Calculated properties

At the PBEsol level, carbon replacing boron (C_B) in scandium vanadium iridium boride Sc2VIr5B2 (space group #127) (1 out of 8) shows a density of states N(E) averaged over approximately EF ± 0.4 eV of 0.524 states/eV per atom, a spin polarization P close to the Fermi level of 14.47 % and a maximum site-projected spin moment of 0.453 μ_B. At the PBEsol level, lead replacing molybdenum (Pb_Mo) in beta-MoB2 (space group #166) (1 out of 8) shows a density of states N(E) averaged over approximately EF ± 0.4 eV of 0.291 states/eV per atom.